First-principles data

Crystal & Space group & System & Method & Remark & Result \\
\hline
rhombohedral Ag4Al & R-3m, rhombohedral & (10-11) surface, t_film = 5.0 Å & r²SCAN & - & mean nearest-neighbour (NN) spacing 2.701 angstrom; geometric slab thickness excluding atomic radii 4.003 angstrom; shortest interatomic contact 2.625 angstrom \\
monoclinic ordered In0.75Ga0.25Se & Pm, monoclinic & two-dimensional structure, 2-layer slab & r²SCAN+D3(BJ) & doubtful & VBM depth below vacuum 6.00 eV \\
tetragonal As2CuGd & P4/nmm, tetragonal & (100) surface, t_film = 5.9 Å & GGA-PBE & - & mean nearest-neighbour (NN) spacing 2.626 angstrom; geometric slab thickness excluding atomic radii 4.494 angstrom; shortest interatomic contact 2.379 angstrom \\
monoclinic NbS2Se2W & Cm, monoclinic & two-dimensional structure, 2-layer slab & r²SCAN+D3(BJ)-ATM & doubtful & work function Φ 5.96 eV \\